Calculated properties

We ran PBEsol+D3(BJ) on SiH4 (space group C2/c) (at 8 GPa) and found that its median optical transition energy E_med is 6.999 eV. We ran rMS-RPBEl on Ba3Nb2TiO9 (space group P-3m1) (at 20 GPa) and found that its electronic density of states near the Fermi level (within about 0.4 eV) is 0.206 states/eV per atom.